Calculated properties

With PBE+D3(BJ), we obtain for the V_In^{×} defect in InGaSeTe in R3m (+1% biaxial strain in the (0001) plane of the ordered structure, 28-atom supercell) an average outward breathing displacement of the defect's nearest neighbours of -0.519 angstrom and a maximum host-atom displacement of 0.875 angstrom.
With GGA-PBE, we obtain for the V_N^{×} defect (site 3 of 4) in In5GaN6 in Pmm2 (calculated in a cell of 24 atoms) an average outward breathing displacement of the defect's nearest neighbours of -0.007 angstrom and a maximum host-atom displacement of 0.222 angstrom.
Calculations on the V_Cd^{×} defect in CdHgSSe in P3m1 (calculated in a cell of 36 atoms) with DFT-LDA yield an average outward breathing displacement of the defect's nearest neighbours of -0.172 angstrom and a maximum host-atom displacement of 0.329 angstrom.
With GGA-PBE, we obtain for the Li_In^{×} defect in LiInTe2 in P3m1 (calculated in a cell of 36 atoms) an average outward breathing displacement of the defect's nearest neighbours of -0.047 angstrom and a maximum host-atom displacement of 0.271 angstrom.
With DFT-LDA, we obtain for the V_Ni^{×} defect in CaF2-type NiSi2 (calculated in a cell of 24 atoms) an average outward breathing displacement of the defect's nearest neighbours of -0.091 angstrom and a maximum host-atom displacement of 0.091 angstrom.
Calculations on the V_Y^{×} defect (site 2 of 3) in Y3Sc4InN8 in Pmmm (calculated in a cell of 32 atoms) with GGA-PBEsol yield an average outward breathing displacement of the defect's nearest neighbours of 0.113 angstrom and a maximum host-atom displacement of 0.139 angstrom.
With GGA-PBE, we obtain for a neutral Ti vacancy in Zr3Ti2Si3 in P63/mcm (32-atom cell) an average outward breathing displacement of the defect's nearest neighbours of 0.000 angstrom and a maximum host-atom displacement of 0.125 angstrom.
With GGA-PBEsol, we obtain for the V_Cl^{×} defect in ordered LiCl0.5Br0.5 in P3m1 (calculated in a cell of 36 atoms) an average outward breathing displacement of the defect's nearest neighbours of -0.038 angstrom and a maximum host-atom displacement of 0.144 angstrom.
Calculations on a neutral Si vacancy (site 1 of 3) in Si6GeC5 in P31m (36-atom cell) with GGA-PBE yield an average outward breathing displacement of the defect's nearest neighbours of 0.051 angstrom and a maximum host-atom displacement of 1.794 angstrom.
Calculations on the V_Ga^{×} defect in CuAu-ordered In0.5Ga0.5Sb in P-4m2 (calculated in a cell of 32 atoms) with GGA-PBE yield an average outward breathing displacement of the defect's nearest neighbours of -0.312 angstrom and a maximum host-atom displacement of 0.332 angstrom.
With r2SCAN+rVV10, we obtain for a neutral Se vacancy (site 2 of 4) in VCrP2Se8 in P1 (36-atom cell) an average outward breathing displacement of the defect's nearest neighbours of 0.004 angstrom and a maximum host-atom displacement of 0.316 angstrom.
Calculations on the Te_S^{×} defect in ordered PbS0.8Te0.2 in I4/m (calculated in a cell of 30 atoms) with GGA-PBEsol yield an average outward breathing displacement of the defect's nearest neighbours of 0.151 angstrom and a maximum host-atom displacement of 0.198 angstrom.
With GGA-PBEsol, we obtain for the C_N^{×} defect in HfMoCN in P3m1 (calculated in a cell of 36 atoms) an average outward breathing displacement of the defect's nearest neighbours of 0.001 angstrom and a maximum host-atom displacement of 0.009 angstrom.
Calculations on the Ga_P^{×} defect (site 2 of 6) in Ga5AlP6 in P3m1 (calculated in a cell of 36 atoms) with GGA-PBE yield an average outward breathing displacement of the defect's nearest neighbours of 0.073 angstrom and a maximum host-atom displacement of 0.114 angstrom.
With GGA-PBE, we obtain for the V_N^{×} defect in Ge3N4 in I-43d (calculated in a cell of 28 atoms) an average outward breathing displacement of the defect's nearest neighbours of -0.087 angstrom and a maximum host-atom displacement of 0.119 angstrom.
Calculations on the V_O^{×} defect (site 6 of 6) in ordered In0.5Ga1.5O3 in Cm (calculated in a cell of 30 atoms) with GGA-PBEsol yield an average outward breathing displacement of the defect's nearest neighbours of -0.105 angstrom and a maximum host-atom displacement of 0.346 angstrom.